Q: What does r²SCAN give for the (001) surface of MnFeAl2 in Pmmm (ending in Mn over Al)?
A: The E_vac − E_F is 4.19 eV.

Task: estimate the r²SCAN result for a L12 Ni₃Pd(100) slab (top layer 2 Ni, then NiPd).
Answer: E_vac − E_F 4.92 eV